Task: estimate the r²SCAN, from the optical spectrum result for double perovskite Sr2MgOsO6.
Answer: intraband plasma frequency 1.93 eV

Q: What does DFT-PBEsol give for Hf2Zr2O [P4/mmm]?
A: The bulk modulus is 143 GPa.

Q: What does DFT (r2SCAN) give for Mn3Si [I-4]?
A: The crystal density is 5.83 g/cm^3, the formation energy with respect to competing phases is 86 meV atom⁻¹, the cohesive energy E_c is 3.79 eV/atom and the density of states at the Fermi level is 0.43 per eV per atom.
As measured, Mn3Si (cubic, Fm-3m) has a density of 6.6 g/cm³ (theoretical density).

Q: What does r²SCAN+rVV10 give for InSb2S3 [P-3m1] (remark: only rough, in a semimetal)?
A: The principal plasma energy ratio ħω_p,mid/ħω_p,max is 1.

Q: What does DFT (r2SCAN) give for KScSi2O6 [C2/c]?
A: The crystal density is 3.25 g/cm^3, the formation energy with respect to competing phases is -14 meV atom⁻¹ and the cohesive energy E_c is 6.27 eV/atom.

Task: estimate the r²SCAN+U result for GdMn3V4O12 [Im-3].
Answer: magnetic moment per atom 1.35 Bohr magnetons per atom

Task: estimate the r²SCAN's bands fitted to HSE06's (without spin-orbit coupling) result for Hg2ZnS3 [Cmc21] (temperature: 300, bands: hse06, carriers: electrons, doping: 18).
Answer: HSE06 bandgap used in the calculation 1.26 eV

Q: What does DFT (r2SCAN) give for Sr2GaIrO6 [C2/m]?
A: The formation enthalpy is -2.14 eV/atom.